First-principles data

| Formula | Symmetry | Theory | Result |
|---|---|---|---|
| Ge2IrMg4Pd | No. 187 | r2SCAN | average interband ε₂ between 800 and 2500 nm 16 |
| Cl2O2Pu | No. 62 | r2SCAN shifted to the HSE06 gap | n(0) 2.05; ion-clamped dielectric constant 4.21; n at 589 nm 2.27; double refraction at long wavelengths 0.188; birefringence (λ = 589 nm) 0.425; lowest photon energy with direct absorption coefficient α_dir ≥ 1 μm⁻¹ 2.48 eV |